beta-Ga2O3, iron atom occupying a gallium lattice site, charge 0, spin 5/2, on the Ga site with 6 O at a mean 2.00 Å, about Cs symmetry, nucleus: Ga with 4 O at 1.83 to 1.86 Å, 3.3 Å from the atom with the most spin, mean of 2 alike; PBEsol on HSE06 geometries (remark: the isotropic part lacks core polarization); isotropic hf interaction constant a of ⁶⁹Ga: 9.08 MHz; Ga-69 dipolar hyperfine constant A_dip (A∥ = A_iso + 2A_dip): 0.91 MHz
wurtzite GaN (space group P63mc), interstitial Fe, charge +2, spin 2, about Cs symmetry, nucleus: Ga with 4 N at 1.85 to 2.07 Å and 1 Fe at 2.40 Å, 2.4 Å from the atom with the most spin, mean of 2 alike; PBEsol on HSE06 geometries (remark: the isotropic part lacks core polarization); isotropic hf interaction constant a of ⁶⁹Ga: -16.5 MHz; Ga-69 dipolar hyperfine constant A_dip (A∥ = A_iso + 2A_dip): 1.02 MHz
indium gallium zinc oxide InGaZnO4 (space group P2/m, #10), manganese atom occupying a gallium lattice site, Ga and Zn ordered in rows, charge 0, spin 2, about Cs symmetry, nucleus: Ga with 5 O at 1.87 to 2.18 Å, 3.33 Å from the atom with the most spin, mean of 2 alike; PBEsol on HSE06 geometries (remark: the isotropic part lacks core polarization); isotropic hf interaction constant a of ⁶⁹Ga: 19.1 MHz; Ga-69 dipolar hyperfine constant A_dip (A∥ = A_iso + 2A_dip): 0.76 MHz